Crystal & Symmetry & System & Theory & Remark & Result \\
\hline
wurtzite AlN & P63mc & Sb on Al's site, in the growth that favours it most, with chemical potentials relative to the elements of 0 eV for Sb and -2.23 eV for Al & r2SCAN with HSE06 band edges & an unsure finite-size correction; not checked against measurements & formation energy in the +2 charge state with the Fermi level at the valence band maximum -1.28 eV; formation energy in the -4 charge state with the Fermi level at the valence band maximum 26.59 eV; formation energy for E_F in the middle of the band gap 4.32 eV \\
2H-tungsten diselenide & - & palladium at the tungsten position (Pd_W), best-case growth conditions for incorporation, μ_Pd = -0.55 eV and μ_W = -1.41 eV with the elemental standard states as zero & r2SCAN+rVV10 with HSE06 band edges & not checked against measurements & formation energy in the +2 charge state with the Fermi level at the valence band maximum 2.83 eV \\
indium gallium zinc oxide & R3m & nitrogen at the oxygen position (N_O), Wyckoff site 3a, coordination number 3 with Ga ligands, mean distance 1.91 Å, optimal growth conditions for this dopant, elemental-referenced chemical potentials -1.03 eV (N) and -3.07 eV (O) & r2SCAN with HSE06 band edges & not checked against measurements & formation energy in the 0 charge state with the Fermi level at the valence band maximum 2.16 eV; formation energy in the -1 charge state with the Fermi level at the valence band maximum 4.54 eV; formation energy for E_F in the middle of the band gap 2.16 eV \\
zinc blende cadmium sulphide & - & nickel at the cadmium position (Ni_Cd), best-case growth conditions for incorporation, μ_Ni = -0.14 eV and μ_Cd = -0.75 eV with the elemental standard states as zero & r2SCAN with HSE06 band edges & a lower state may be missing; not checked against measurements & formation energy in the +2 charge state with the Fermi level at the valence band maximum 0.91 eV \\
4H-silicon carbide & - & scandium at the carbon position (Sc_C), Wyckoff site 2b, coordination number 4 with Si ligands, mean distance 1.88 Å, optimal growth conditions for this dopant, elemental-referenced chemical potentials -1.22 eV (Sc) and -0.06 eV (C) & r2SCAN with HSE06 band edges & not converged with the cell's size; not checked against measurements & formation energy in the +2 charge state with the Fermi level at the valence band maximum 5.96 eV; formation energy in the +1 charge state with the Fermi level at the valence band maximum 7.04 eV; formation energy in the -1 charge state with the Fermi level at the valence band maximum 12.82 eV; formation energy in the -2 charge state with the Fermi level at the valence band maximum 16.30 eV; formation energy for E_F in the middle of the band gap 8.61 eV \\
cubic BAs & F-43m & Na on B's site, in the growth that favours it most, with chemical potentials relative to the elements of -1.34 eV for Na and -0.24 eV for B & r2SCAN with HSE06 band edges & not converged with the cell's size; not checked against measurements & formation energy in the 0 charge state with the Fermi level at the valence band maximum 5.77 eV; formation energy for E_F in the middle of the band gap 5.77 eV \\
hafnon (hafnium orthosilicate) & - & boron at the oxygen position (B_O), best-case growth conditions for incorporation, μ_B = -0.15 eV and μ_O = -4.37 eV with the elemental standard states as zero & r2SCAN with HSE06 band edges & an unsure finite-size correction; not checked against measurements & formation energy in the +5 charge state with the Fermi level at the valence band maximum -11.46 eV; formation energy in the +4 charge state with the Fermi level at the valence band maximum -8.07 eV \\
HZO & Cmmm & titanium at the hafnium position (Ti_Hf), best-case growth conditions for incorporation, μ_Ti = -7.8 eV and μ_Hf = -9.21 eV with the elemental standard states as zero & r2SCAN with HSE06 band edges & the host itself is unstable; the chemical potentials are unsure; not checked against measurements & formation energy in the 0 charge state with the Fermi level at the valence band maximum 0.27 eV; formation energy in the -1 charge state with the Fermi level at the valence band maximum 4.09 eV; formation energy in the -2 charge state with the Fermi level at the valence band maximum 8.97 eV; formation energy for E_F in the middle of the band gap 0.27 eV \\